Simulation summary

## GaNdLi2 [No. 225]
r²SCAN results
remark: 4f moments left out
net spin moment: 0.00 μB per atom

## TaInYb2O6 [No. 146]
r²SCAN+U results
net spin moment: 0.00 μB per atom

## V2O3(OH) [Pm]
r²SCAN+U results
net spin moment: 0.43 μB per atom

## OH2I2 [No. 8]
r²SCAN+D4 results
net spin moment: 0.00 μB per atom

## dicalcium ferrite [No. 5]
r²SCAN+U results
net spin moment: 0.00 μB per atom

## GaInCs2H4 [No. 51]
r²SCAN results
net spin moment: 0.00 μB per atom

## SnPdScK [No. 216]
r²SCAN results
net spin moment: 0.00 μB per atom

## InCu4Mg [No. 216]
PBE results
net spin moment: 0.00 μB per atom